Calculated properties

Within r²SCAN, HfCoNiZn in F$\bar{4}$3m is found to have a lattice constant a of 5.981 Å, a density of 11.22 g cm⁻³, an average distance from each atom to its closest neighbor of 2.590 Å and a Hf–neighbour distance averaged over the 8 closest atoms of 2.590 Å.